Calculated properties

PBEsol predicts that Bi diffusion along the Σ11 (113)[1-10] symmetric tilt grain boundary in fcc Rh (remark: the same calculation in r2SCAN missed its lab check) has an energy change on segregation from the lowest-energy site in bulk Rh (negative if energetically favourable) of -0.54 eV.
RPBE predicts that Be diffusion along the coincident-site Rh(111)/Al2O3(0001) heterointerface (Al-terminated α-Al2O3) (matched at 3:1 surface cells, rotated by 30°, Al2O3 strained by -2.2% and -2.2%) (remark: the same calculation in r2SCAN missed its lab check; an idealized interface; the cell's two interfaces act on each other across the thin layer) has an energy change on segregation from the lowest-energy site in bulk Rh (negative if energetically favourable) of -1.78 eV.